DFT results

Cl1 S1 V1 (space group Pmmn) / r²SCAN+D4 (remark: the magnetic order is undecided) / max. atomic moment: 1.68 μ_B / saturation magnetization: 0.00 T / ferromagnetic stabilization energy relative to the lowest competing magnetic order: -1 meV per magnetic atom
Ag2 S2 Se1 Si1 (space group Cmc21) / r²SCAN+rVV10 / shear modulus of elasticity: 13 GPa / Young's modulus of elasticity: 37 GPa